DFT results

Calculations on Mg2O5Sn3 [R3m, no. 160] (on the lattice of Mg2Zn3O5) with PBE yield a density of states within about 0.2 eV of the Fermi level of 0.317 states/eV per atom.
Calculations on Ge2SnTa [P3m1, no. 156] with PBE yield a density of 6.628 g/cm³, a mean distance to the nearest neighbour of 2.575 Å, a lattice constant a of 4.227 Å, a lattice constant c of 7.203 Å and a mean distance from the Ta site to its 4 nearest neighbours of 2.563 Å.
With HSE06@PBE, we obtain for Br2CaH12O6 [P321, no. 150] (-1% uniaxial strain along [0001]) a theoretical band gap of 5.43 eV.
Calculations on GeHf2O8Zr [R3m, no. 160] with PBE (remark: doubtful: it includes the strain energy of another functional's geometry) yield a formation energy of -2.88 eV per atom.
Calculations on cubic GeMg2 with LDA yield a bulk modulus of 56 GPa. In experiments on it, the bulk modulus is 54.6 GPa (Voigt average from measured stiffnesses).
With PBEsol, we obtain for C15b HfNi5 (+1.5% shear strain between [110] and [001]) an energy relative to the unstrained cell of 0.904 meV/atom and a shear stress of 1.638 GPa.
Calculations on PPt3 [I-4, no. 82] with r2SCAN yield a volume of 15.3 Å³ per atom.
With rSCAN, we obtain for AgLu2NaO4 [I-4m2, no. 119] (remark: doubtful: it includes the strain energy of another functional's geometry) a formation energy of -2.68 eV per atom.